r2SCAN on r2SCAN+rVV10 geometries gives a surface Hf atom (bonded to 4 O, and to O of the adsorbate; 0.9 Å below the adsorbate-free surface's top heavy atom) beside intact adsorbed iPrOH on HfO2(001) (monoclinic, clean surface) (surface coverage 0.95 nm⁻²) (remark: the surface is metastable, as it has a lower form; at best metastable, as a reacted form is lower; a bond of the surface opens) a Bader charge of Hf (ground state) of 2.55 e and a Bader charge of Hf (with the core hole, counting its charge) of 2.70 e.
r2SCAN predicts that the vacancy–hafnium complex (v(La)–Hf(La)) in hexagonal La2O3 (charge 0, on the O site with 4 La at 2.37 to 2.45 Å, atom: Hf with 6 O at 2.04 to 2.23 Å, part of the defect) has a Bader charge of Hf (ground state) of 2.55 e.
r2SCAN predicts that Hf migration by the vacancy mechanism in Ru2Al3 (I4/mmm) (on Al's site, paired with a vacancy of Al) has a Bader charge of Hf (in the lowest state) of 1.60 e, a magnetic moment of Hf (in the lowest state) of 0 μB, a relaxation volume (in the lowest state) of 1.7 Å³, a shortest Hf-Ru distance (in the lowest state) of 2.65 Å and a shortest Hf-Al distance (in the lowest state) of 2.92 Å.
r2SCAN predicts that the titanium–nitrogen complex (Ti(Hf)–N(O)) in hafnon (HfSiO4) (charge -1, atom: Hf with 7 O at 2.10 to 2.30 Å and 1 N at 2.25 Å, 2.2 Å from the defect) has a Bader charge of Hf (ground state) of 2.70 e and a change in the Bader charge of Hf (from the perfect crystal) of -0.04 e.
r2SCAN gives a Hf atom (bonded to 5 O at 1.95 to 2.43 Å; 4.1 Å from the defect's centre; 2.7 Å into the monoclinic HfO2(001) from the electrode's outer plane) at a Ti vacancy (in the electrode's outer plane) in a stack of (001)-oriented monoclinic HfO2 between (001)-oriented Ti3AlC electrodes (remark: one small model of the interface; atoms move off their sites; the stack's own moments are left out) a Bader charge of Hf (ground state) of 2.33 e and a gain of electrons on the atom with a core hole (in the bands within about 1 eV of the Fermi level) of 0.62.
r2SCAN gives vacancy-assisted hafnium migration in cubic TaC (Fm-3m) (substituting for Ta, as a complex with a vacant Ta site) a Bader charge of Hf (in the lowest state) of 2.04 e, a magnetic moment of Hf (in the lowest state) of 0 μB, a relaxation volume (in the lowest state) of 0.0 Å³ and a shortest Hf-C distance (in the lowest state) of 2.26 Å.
r2SCAN on r2SCAN+rVV10 geometries gives a Hf atom (in a molecule with no bond to the surface; bonded to 4 N) of intact adsorbed Hf(NMe2)4 on β-Si3N4(0001) with 6.0 NH2 and 6.0 NH per nm² (coverage 0.67 per nm²) a Bader charge of Hf (ground state) of 2.31 e, a Bader charge of Hf (with the core hole, counting its charge) of 2.30 e and an adsorbate's gain of Bader electrons with the core hole (which overstates the charge transfer) of 0.06.
r2SCAN predicts that the titanium–hafnium complex (Ti(Zr)–Hf(Zr)) in m-ZrO2 (charge 0, atom: Hf with 7 O at 2.06 to 2.24 Å, part of the defect) has a Bader charge of Hf (ground state) of 2.65 e.